r2SCAN ΔSCF on r2SCAN+rVV10 geometries predicts that a surface Al atom (bonded to 3 N, and to P of the adsorbate; 1.7 Å below the adsorbate-free surface's top heavy atom) beside intact adsorbed PH3 on AlN(0001), with three F for every four top Al atoms (coverage 1.00 per nm²) (remark: its lab check passed, but had no case like this; the slab has an unscreened polarization field; a bond of the surface opens) has a final-state (screening) part of the Al 2p3/2 shift (relative to the substrate's own line) of 0.03 eV.